DFT results

Task: estimate the rev-vdW-DF2 result for A15 triniobium germanide (remark: doubtful).
Answer: density of states within about 0.4 eV of the Fermi energy 1.037 states/eV per atom